DFT results

Q: What does HSE give for a C vacancy with added 2 H near the interface of SiO2 on the polar faces of 4H-SiC (depth 3.8 Å in the 4H-SiC, SiO2 on Si-face (0001), interface 1) (remark: one site in one model; this method missed its lab check)?
A: The isotropic Si-29 hyperfine coupling of the atom with the most spin (charge state -1) is -177.9 MHz.